Q: What does PBEsol on r2SCAN geometries give for an additional germanium atom in the amorphous Ti42C17N41 matrix (relaxation started from the biggest holes in the network, averaged over sites) (remark: the same calculation in r2SCAN missed its lab check; a learned potential made the glass; single hops understate the barrier to diffusion)?
A: The smallest single-jump activation barrier is 0.92 eV and the solution energy at the saddle point of the lowest-barrier hop, relative to bulk Ge is 1.77 eV.

Task: estimate the HSE06 result for a vacancy of S beside a vacancy of S across the layer in free-standing monolayer 1T-SnS2 (remark: depends on the cell's size; not checked against measurements).
Answer: association energy (neutral defects, energy cost of separating the pair) 1.36 eV

Task: estimate the HSE06 ΔSCF on r2SCAN+rVV10 geometries result for a C atom (in C6H20Hf2N3O3; bonded to 3 H and N; one of 6 alike) of the adsorbed product of the step Hf-O-H* + Hf(NMe2)4 → Hf-O-Hf(NMe2)3* + HNMe2 (earlier: HfCl4 binds at O-H and loses Cl as HCl, then H2O replaces the grafted group's Cl with OH, releasing HCl (three times)) on α-cristobalite SiO2(101) surface with 4.9 single silanol groups per nm² (coverage = 0.61/nm2) (remark: not checked against measurements; the product may have lower forms).
Answer: C 1s binding energy minus that of C bonded to 3 H and one N in Hf(NMe2)4 gas -0.25 eV

Task: estimate the HSE06 on r2SCAN geometries result for the basal 30° Shockley partial in InN (P63mc) (Burgers vector 1/3⟨1-100⟩, line along ⟨11-20⟩, glide plane (0001), core structure: glide set, unreconstructed, dipole array with cores 17 Å apart) (remark: not checked against measurements; the cell has little or no gap, so it may not be converged).
Answer: total energy per unit length of dislocation line, E_core + Eel + ESF, In/N core average 0.596 eV/Å

Q: What does r²SCAN give for an additional ruthenium atom in the amorphous HfO2 matrix (charge: +2, configurational average over supercells) (remark: a learned potential made the glass; a saddle is unconfirmed)?
A: The Bader charge on the ruthenium (Ru) atom at the migration transition state is 0.95 e, the total magnetic moment at the transition state of migration is 0 μB, the shortest interatomic distance to Ru at the migration transition state is 1.92 angstrom and the E_strain(TS) of the amorphous host, migration is 4.66 eV.

Task: estimate the ωB97X-D3(BJ) result for the transition state of the gas-phase reaction Hf(MeCp)2(CH3)2 + B(OH)(OSiH3)2 → Hf(OB(OSiH3)2)(MeCp)2(CH3) + CH4 (singlet path; second reactant: a molecular model of boron's hydroxyl; surface modeled: silica).
Answer: length of the forming H–C bond 1.50 angstrom and Mayer bond order of the developing hydrogen–carbon bond 0.38

Task: estimate the r2SCAN+rVV10//rev-vdW-DF2 result for the reaction Co(CH2CHCH2)* + O* → Co* + CH2CHCH2O* on Co(0001) (remark: this method puts whole depositions too far uphill).
Answer: reaction energy E_rxn, non-interacting separate adsorbates 0.49 eV

Task: estimate the PBEsol result for diffusion of the Al vacancy in bulk CoAl (remark: the same calculation in r2SCAN missed its lab check; not relaxed in its magnetic state; a lower path may exist).
Answer: migration activation energy 2.36 eV

Task: estimate the ωB97M-V//PBE0-D3(BJ) result for the gas-phase reaction Al(EtCp)I2 → Al(CH3)I2 + cyclo[C(CH2)CHCHCHCH] (remark: not checked against measurements).
Answer: reaction enthalpy at 298 K 164.5 kJ/mol

Q: What does r2SCAN+rVV10//rev-vdW-DF2 give for atomic carbon adsorbed on CoSi2(110) exposing both Co and Si atoms (remark: the same calculation in rev-vdW-DF2 missed its lab check)?
A: The E_f (vs. CH4(g), H2(g)) is 2.24 eV.

Q: What does r²SCAN give for an O vacancy near the interface of amorphous Al2O3 on bixbyite In2O3(001) (0.1 Å into the bixbyite In2O3 from interface 2, total charge 0, reaction: the O vacancy + H2 → 2 H on its cations) (remark: one path at one site in one model; may include a change elsewhere in the stack; more than one step, with one saddle converged; not checked against measurements)?
A: The forward activation energy is 0.90 eV and the reverse activation energy is 1.65 eV.

Task: estimate the rev-vdW-DF2 result for Mo(NMe2)4 adsorbed on bare RuO2(110) (coverage 0.85 per nm², reacted: split into MoC6H18N3 (on O and Ru) and C2H6N (on Ru), 1 Mo-N and 1 C-H bonds opened and 1 N-H bond formed) (remark: the same calculation in r2SCAN+rVV10 missed its lab check; other products may be lower).
Answer: reactive adsorption energy E_ads vs. gas-phase adsorbate (more negative = stronger binding) -5.58 eV